Computed values

Q: What does HSE06 on r2SCAN+rVV10 geometries give for a free-standing (101) film of 5 cation layers cut from non-polar orthorhombic (Pbcn) ZrO2 (indexed on a 5.0 × 5.6 × 5.2 Å cell, bare) (remark: not checked against measurements)?
A: The energy of the crystal that it was cut from relative to the bulk monoclinic (P21/c) phase is 112.1 meV per cation.

Q: What does r2SCAN+rVV10 give for a freestanding (011)-oriented HfO2 thin film 3 cation layers thick, cut from the ferroelectric orthorhombic Pca2_1 phase (bulk polarization along c, pristine surfaces, named by the polarization of the unrelaxed slab) (remark: not checked against measurements)?
A: The energy of the crystal that it was cut from relative to the bulk monoclinic (P21/c) phase is 44.8 meV per cation.